With DD-RSH-CAM, we obtain for the Ba_{Zr} defect in TiZrPb2O6 in R3m (remark: this charge state isn't settled) a nearest-neighbour distance dNN of Ba (neighbour: O), charge +2 of 2.44 Å, an off-center distance of the Ba dopant, charge state +2 of 0.71 Å, a nearest-neighbour distance dNN of Ba (neighbour: O), charge +1 of 2.52 Å, an off-center distance of the Ba dopant, charge state +1 of 0.84 Å, a nearest-neighbour distance dNN of Ba (neighbour: O), charge 0 of 2.51 Å and an off-center distance of the Ba dopant, charge state 0 of 0.81 Å.
With r2SCAN+rVV10, we obtain for P at the coincidence interface of Cu(111) with two sheets of graphene (one solute atom in 0.66 nm², cells matched 12:13 at the surfaces, in-plane twist 16.1°, graphene strains -1.5% and -1.5%) (remark: not checked against measurements; an idealized interface, with no sites tried inside the graphene) a free-surface segregation energy from a substitutional site in bulk Cu (negative if bound) (solute on the graphene fracture surface) of 3.42 eV.
With binary-encounter-Bethe (BEB) theory on G0W0 levels//ωB97X-D3(BJ), we obtain for gaseous Ir(C5Me5)(CO)2 (name: dicarbonyl(pentamethylcyclopentadienyl)iridium) (remark: not checked against measurements) a maximum total electron ionization cross section σ_max of 39.4 Å² and an energy of the electron-impact ionisation cross-section maximum of 75 eV.
Calculations on (CH3)2NNH2 adsorbed on Rh(111) precovered with 9.9 F per nm² (1.01 nm² cell) with rev-vdW-DF2 yield a Bader charge on the adsorbate (net) of 0.98 e, a Δφ on adsorption of -2.06 eV and a highest-frequency harmonic mode of the adsorbate of 3060 cm-1.
Calculations on SiH3CH3 on the Mo/Si-terminated (110) surface of tetragonal MoSi2 with rev-vdW-DF2 yield a ΔE_ZPE,ads of -0.07 eV, a Bader charge on the adsorbate (net) of -0.39 e, a ΔWF on adsorption, 1.25 nm² per adsorbate of -0.02 eV and a highest-frequency harmonic mode of the adsorbate of 3029 cm-1.
With DD-PBE0 on HSE06 geometries, we obtain for a nearest-neighbor F_{O}–Fe_{Ga} pair in monoclinic Ga2O3 (charge 0, spin 2, on the O site with 3 Ga at a mean 1.91 Å and the Ga site with 6 O at a mean 2.00 Å, about C1 symmetry) a N↑ − N↓ summed over all F atoms of 0.03 electrons, a N↑ − N↓ summed over all Fe atoms of 3.71 electrons, a N↑ − N↓ summed over all Ga atoms of 0.02 electrons and a N↑ − N↓ summed over all O atoms of 0.25 electrons.
With RPBE, we obtain for a single Ag adatom at a type-A step edge (square microfacet) of Zn(0001) an adsorption energy difference between the foot of the step and the terrace (step minus terrace, negative if the step is favored) of -0.729 eV.
With LAK on r2SCAN geometries, we obtain for an O atom (bonded to 3 In and 1 Ga; 3.72 Å from the defect) at an O vacancy (charge +2; the missing O was bonded to 3 In; nearest metals In at 2.3 Å, In at 2.6 Å, Ga at 2.9 Å, In at 3.3 Å and Ga at 3.4 Å) in a-InGaO (In:Ga = 2:1) (remark: such values missed their lab check; a learned potential made the glass; the sign means little, as η is near 1) a ¹⁷O C_Q of 2.94 MHz.
Calculations on the removal of one surface atom as GaCl3(g) on initially clean GaAs(110) with 2.2 adsorbed HCl molecules per nm² (1.35 nm^2 surface supercell) with r2SCAN+rVV10 (remark: not checked against measurements; an upper bound) yield an E_removal (easiest site found, any ligands from the surface) of 3.37 eV.
Calculations on Ti substituting for Al at the Σ3 (111)[1-10] symmetric tilt grain boundary in CsCl-type RuAl (1.62 solute atoms per nm²) with r2SCAN (remark: not checked against measurements; the solute's site lies off the boundary plane) yield a segregation energy relative to the equivalent site in bulk RuAl (negative if bound), most stable site of 0.27 eV.
Calculations on an ordered monolayer of the carboxylic acid C12H22O2 (R-COOH → RCOO* + ½ H2, R = undec-10-enyl) on clean Al(111) (4.84 molecules per square nanometre, with 1 in the computational cell) with rev-vdW-DF2 (remark: not checked against measurements) yield a work function of the surface without the monolayer of 4.32 eV.
Calculations on N on O's site in amorphous Ga-Zn oxide (Ga:Zn = 1:1) (at an O site originally bonded to Ga at 1.85 Å, Ga at 1.89 Å, Zn at 2.12 Å, Zn at 2.25 Å) with DD-PBE0 (remark: a learned potential made the glass; not checked against measurements, and a related check on crystals missed; one site in one model) yield an incorporation energy of ½N2 into the O vacancy (initial charge 0, final charge -1, Fermi energy at the CBM, negative if exothermic) of -1.13 eV and an incorporation energy of ½N2 into the O vacancy (initial charge +2, final charge -1, Fermi energy at the CBM, negative if exothermic) of -3.22 eV.
Calculations on the Ti_{Ge} defect in hexagonal GeO2 (M_tot = 1 μ_B at q = +1, M_tot = 0 μ_B at q = 0) with HSE06 (remark: the same atoms are lower as another defect; such energies were too low in their lab check) yield a vertical emission energy for radiative electron capture at charge state +1 of 3.92 eV and a vertical optical transition energy for hole ionization at q = +1 of 1.66 eV.
With r2SCAN, we obtain for an H atom (neighbours Ga at 1.58 Å (which has 3 O), Zn at 1.90 Å (3 O); nearest O at 2.54 and 2.71 Å) at an O vacancy holding one H (charge +1; as H on metal; the missing O was bonded to 1 Ga and 2 Zn; nearest metals Ga at 1.7 Å, Zn at 2.0 Å, Zn at 2.1 Å, Ga at 3.0 Å and Zn at 3.4 Å) in a-GaZnO (Ga:Zn = 1:2) (remark: such values missed their lab check, which had only other elements; a learned potential made the glass) a ²H quadrupole coupling constant C_Q of 0.080 MHz and a quadrupole asymmetry parameter η of 0.28.
Calculations on the Ag_{Si} defect in 4H-SiC in P6_3mc (4H polytype, charge -2, spin 1/2, on the hexagonal site of Si, about C1 symmetry, nucleus: Si with 4 C at 1.83 to 1.90 Å, 4.94 Å from the atom with the most spin) with HSE06 yield a local spin population from Voronoi analysis of 0.016 electrons, a s contribution to the site's PAW-sphere spin magnetisation of -0.002 electrons, a p-orbital spin population in the atom's PAW sphere of -0.002 electrons and a d contribution to the site's PAW-sphere spin magnetisation of 0.010 electrons.
With PBEsol on HSE06 geometries, we obtain for a nearest-neighbor N_{O}–H_{i} pair in polar orthorhombic HfO2 in Pca2_1 (charge +1, spin 1/2, on the O site with 3 Hf at a mean 2.10 Å, about C1 symmetry, nucleus: Hf with 6 O at 2.02 to 2.21 Å and 1 N at 2.49 Å, 2.49 Å from the atom with the most spin) (remark: this charge is never the stable one; the electron may be partly the host's own) a local spin population from Voronoi analysis of 0.023 electrons.
Calculations on a Zr atom (bonded to 5 O at 2.06 to 2.33 Å and 2 N at 2.09 to 2.73 Å; bonded to the added N; 2.7 Å into the amorphous ZrO2 from the electrode's outer plane) at N on O's site (2.0 Å into the amorphous ZrO2 from the electrode's outer plane) in a stack of amorphous ZrO2 capacitor with TiN(001) electrodes and 5.2 excess O atoms per nm² with PBEsol ΔSCF on r2SCAN geometries (remark: atoms' shifts narrowly missed their lab check; one small model of the interface) yield a Zr 3d binding energy shift with respect to the same atom without the defect of -0.40 eV, a Zr 3d initial-state shift referenced to the same atom without the defect of -0.38 eV and a final-state term of ΔEB(Zr 3d) relative to the same atom in the defect-free model of -0.02 eV.
Calculations on the reaction Al(CH3COO)* + 2 F* → Al vacancy + AlF2(CH3COO)(g) at a top Al atom (originally bonded to 3 F and 3 O) on fluorinated alpha-Al2O3(0001), 10.2 F/nm² (on a reconstructed surface, cell area 1.37 nm²) with r2SCAN+rVV10 (remark: not checked against measurements; the surface has many rebuilt forms, and lower ones may exist) yield a desorption energy (E_des) of the etch product of 5.66 eV.
With PBEsol on r2SCAN geometries, we obtain for the Ag_{Ti} defect in Ti3SiC2 in P6_3/mmc (most stable of the symmetry-inequivalent sites) (remark: not checked against measurements) a dissolution energy of Ag with elemental bulk Ag and Ti as reference states of 4.58 eV.
Calculations on a surface N atom (bonded to 2 H, and to O of the adsorbate; donating an H bond to N; 0.6 Å above the adsorbate-free surface's top heavy atom) beside reacted O3 (split into H2NO (with NH2 from the slab, with no bond to the surface) and O2 (on Si)) on (10-10) surface of β-Si3N4 with NH2 and NH coverages of 4.5 and 4.5 nm⁻² (areal coverage of 0.76 per square nanometer) with r2SCAN on r2SCAN+rVV10 geometries (remark: other products may be lower; less sure, as electrons probably drifted into a level that the hole pulls down) yield a final-state partial charge on N from Bader analysis, including the charge of the core hole of -0.70 e.
With DD-PBE0 on HSE06 geometries, we obtain for Fe on La's site in hexagonal La2O3 in P-3m1 (charge +2, spin 7/2, about Cs symmetry, nucleus: La with 7 O at 2.34 to 2.72 Å, 3.41 Å from the atom with the most spin, mean of 2 alike) (remark: hardly checked against measurements for such a metal; the isotropic part lacks core polarization) an isotropic HFCC for lanthanum-139 of 4.24 MHz and an anisotropic HF constant b of ¹³⁹La (defined by A∥ = a + 2b) of 0.56 MHz.
Calculations on the [11-2]-oriented open step on the titanium-terminated (111) face of TiN in Fm-3m ((7 11 9) vicinal, terrace width 13.4 Å, one-layer-high step, no reconstruction, 2nd most stable edge termination in PBEsol at μ midway between the elemental limits, lowest-CN atom Ti (CN = 2), stoichiometric, 2-coordinated Ti (cutoff 2.53 Å)) with PBEsol yield a z − z_bulk (z along the outward normal of the vicinal surface) of -0.20 Å, an average relative bond-length change Δd/d_bulk of -7.0 % and an occupied d-band center relative to the Fermi level of -2.15 eV.
With r2SCAN, we obtain for a Ga atom (bonded to 4 O; to 5 O without the defect; 2.47 Å from the defect) at an O vacancy holding one H (charge +1; as H on metal; the missing O was bonded to 2 Ga and 1 Zn; nearest metals Zn at 1.9 Å, Ga at 2.0 Å, Ga at 2.5 Å, Ga at 3.1 Å and Ga at 3.2 Å) in amorphous Ga-Zn oxide (Ga:Zn = 2:1) (remark: such values missed their lab check; a learned potential made the glass) a ⁷¹Ga NMR quadrupolar coupling parameter C_Q of 6.6 MHz and a quadrupole asymmetry parameter η of 0.45.
With RPBE//rev-vdW-DF2, we obtain for the Si3H8* → SiH3SiH2* + SiH3* step on Si-terminated tetragonal-phase WSi2(112) at a pre-coverage of 14.5 Si nm⁻² (cell cross-section 1.24 nm^2) (remark: the surface itself rearranges; the layer rearranges into a lower form than its reference; an adsorbed state may be short-lived; the search may have missed a lower arrangement of the layer; the reactant is unbound in this method, so this means little) an ETS − EIS, with the adsorbed reactant as initial state of 1.28 eV.